{"formula": "Zn₃MgO₄", "sg": "Pm, No. 6", "xc": "PET-OMat-S (machine-learned potential)", "V/N [A^3/atom]": 12}